When vanadium substituting for Cu in stannite-type Cu2HgSnTe4 (1/8 substitution) is calculated with HSE06 (remark: doubtful: the moment doesn't fit the electron count, so bands are partly filled on this k-mesh), the calculated HOMO-LUMO gap is 0.000 eV, the net magnetic moment of the simulation cell (spin only) is 3 μB and the maximum site-projected spin moment is 2.591 μB.
We ran LDA on a neutral missing Sb atom (V_Sb) in ordered GaP0.25As0.5Sb0.25 (space group Pm) (32-atom supercell) and found that its calculated HOMO-LUMO gap is 0.000 eV.
When P substituting for O (P_O) (next to 1 Ti and 3 Zn) in ordered inverse spinel dizinc titanate (1/16 substitution) is calculated with PBEsol, the calculated HOMO-LUMO gap is 0.000 eV.
When a neutral missing O atom (V_O) (site 2 of 3) in O6Ti2Zr (space group C2) (36-atom supercell) is calculated with GW (G0W0@r2SCAN), the calculated HOMO-LUMO gap is 3.625 eV.